{"formula": "aluminium nitride", "sg": "P63mc", "case": "wurtzite, equibiaxial tensile strain in the (10-10) plane, out-of-plane stress relaxed", "xc": "r²SCAN", "Al-N bond length (most elongated bond) under a biaxial strain of 10% [Å]": 2.061, "Al-N bond length (most elongated bond) under a biaxial strain of 12% [Å]": 2.107, "Al-N bond length (most elongated bond) under a biaxial strain of 14% [Å]": 2.162, "Al-N bond length (most elongated bond) under a biaxial strain of 16% [Å]": 2.240, "Al-N bond length (most elongated bond) under a biaxial strain of 18% [Å]": 2.341, "Al-N bond length (most elongated bond) under a biaxial strain of 20% [Å]": 2.535}